First-principles data

1T-vanadium disulfide
functional: r²SCAN+rVV10
ΔHf: -1.04 eV atom⁻¹

Pt₂GaGe₂ (0001) (P6₃/mmc), sites: 2
functional: RPA, on RPBE's structures
ΔE_ads of CO at the RPA level: -0.07 eV

KAu₄In₆ (112̄0) (P6̄m2)
functional: r2SCAN meta-GGA
work function Φ: 3.86 eV

BeSiAs₂ (Pna2₁)
functional: DD-RSH-CAM with spin-orbit coupling
calculated Eg^dir − Eg (DD-RSH-CAM): 0.22 eV

TiGeSi (010) (Cmcm)
functional: r2SCAN meta-GGA
remark: on (010), O next to Ge, H to Ge and Ti
dissociative adsorption barrier of gas-phase H₂O (r2SCAN): 0.88 eV
r2SCAN activation energy for dissociation of adsorbed H₂O: 1.17 eV
transition-state energy ETS for dissociative adsorption of H₂O (r²SCAN): 0.88 eV

Ca₆ZrO₈ (012) (Fmmm)
functional: RPBE
carbon adsorption energy calculated with the RPBE functional: 4.93 eV

Ti₁₆Ge₈O₄₇Te (P1)
functional: HSE06 hybrid DFT
ΔHf: -2.60 eV atom⁻¹

CdTa2O6 (P42/mnm)
functional: HSE06 hybrid DFT
calculated band gap: 4.27 eV